Calculated properties

Crystal & Symmetry & Theory & Remark & Result \\
\hline
tetragonal RuSrSi₃ & #107 & HSE06 & doubtful: it includes the strain energy of another functional's geometry & formation energy per atom -0.5 eV per atom \\
triclinic AuAsSe₄ & #2 & rVV10 & - & polycrystalline shear modulus in the Voigt-Reuss-Hill approximation 7.99 GPa; modulus of elasticity (Hill average) 21.12 GPa; maximum zone-centre phonon frequency ω_max of the modelled cell 278.0 cm^-1; Poisson's ratio (Voigt–Reuss–Hill average) 0.321 \\